crystal; space group; case; theory; remark; MLIP energy of adjacent coadsorbed CH4 fragments (MLIP-relaxed structures) [eV]
Sc2CoGe6; Cmce, No. 64; (001) slab; PET-MAD, on structures that it relaxed and DFT didn't; on (001), next to Ge; 0.13
ScCu4In; F-43m, No. 216; (111) slab; PET-MAD, on structures that it relaxed and DFT didn't; on the Cu side of (111), next to Cu; -0.31